a collision-limit estimate on ωB97M(2)//PBE0-D3(BJ) gives the gas-phase reaction HfF2(OH)2 → HfF2(OH) + OH (remark: not checked against measurements) a log₁₀ of the upper-bound high-pressure-limit rate coefficient in s⁻¹ at 200 °C of -43.2, a log₁₀ of the upper-bound high-pressure-limit rate coefficient in s⁻¹ at 300 °C of -32.7 and a log₁₀ of the upper-bound high-pressure-limit rate coefficient in s⁻¹ at 400 °C of -25.3.

B2GP-PLYP-D3(BJ)//ωB97X-D3(BJ) predicts that gaseous MoF2⁺ (quartet, cation of: molybdenum difluoride) has a ΔE_el(quartet → doublet) of 0.37 eV.

PBE0-D3(BJ)//ωB97X-D3(BJ) predicts that the gas-phase dissociation InF2I → InF2 + I (remark: not checked against measurements) has a bond dissociation energy at 0 K of 2.57 eV.

harmonic transition-state theory on r²SCAN+rVV10//rev-vdW-DF2 predicts that the reaction CoCp(CO)* → Co(CO)* + (Cp)* on Al/Co-terminated CoAl(110) (remark: the same calculation in rev-vdW-DF2 missed its lab check on barriers; the energy of spin polarization is rev-vdW-DF2's; may be too high, as its change with spin is borrowed; DFT didn't follow the whole path; the slab's lower magnetic state isn't used) has a log10 of the forward rate constant in s⁻¹ at 200 °C of -1.5, a log10 of the forward rate constant in s⁻¹ at 300 °C of 1.1, a log10 of the forward rate constant in s⁻¹ at 400 °C of 2.9 and a log10(k_rev/s⁻¹) at 300 °C, per site at unit coverages of 9.9.